DFT results

1. La2CuSi (No. 38): r²SCAN formation energy per atom -0.50 eV/atom
2. MgCoRu2C (No. 123): r²SCAN formation energy per atom 0.05 eV/atom
3. FrGdO2 (No. 194): r²SCAN formation energy per atom -2.72 eV/atom
4. Ti2AgZn (No. 99): r²SCAN formation energy per atom -0.10 eV/atom